{"formula": "Ir self-diffusion along the coincidence interface of Ir(111) with bcc Ta(110)", "case": "matched at 6:5 surface cells, rotated by 19.5°, Ta strained by 0.8% and -1.3%", "xc": "r²SCAN", "remark": "this method missed its lab check; an idealized interface; metastable, as the host can rebuild around the defect", "vacancy formation energy of Ir [eV]": 1.45}